Simulation summary

DFT (PBE) run on Sr2Al3InS8 (Pm) finished: mixing energy relative to SrIn₂S₄ and SrAl₂S₄ in the Cccm structure = 10.54 meV atom⁻¹